Calculated properties

titanium tantalum molybdenum oxide TiTaMoO6 in P-31c, trigonal / r2SCAN+U / effective mass of electrons 1.80 m_0
NaUSiO5 in C2/c, monoclinic / r2SCAN+U / effective mass of electrons 3.80 m_0